According to DFT-HSE06, interstitial magnesium (Mg_i) in AlN (aluminum nitride) (neutral charge state) has an on-site force constant of Mg along the softest direction of 12.4 eV/Å², a Mg self-force constant in the principal direction of intermediate stiffness of 13.5 eV/Å² and an on-site force constant of Mg along the stiffest direction of 18.8 eV/Å².